Crystal, Symmetry, Theory, Density of states within about 0.4 eV of the Fermi level [states/eV per atom]
HfMoCN, P-6, GGA-PBEsol, 0.314